DFT results

## Ti2Zr2N [P4/mmm]
DFT-r2SCAN results
mean atomic volume: 16.4 A^3/atom

## ZnThBr6 [C2/m]
rVV10 results
bulk modulus B: 21 GPa

## MgZr2Rh [P4mm, no. 99]
DFT-r2SCAN results
formation energy: -0.43 eV per atom

## ordered Sc0.2Al0.8N [I4/m, no. 87]
RPA@r²SCAN results
formation energy: -1.50 eV per atom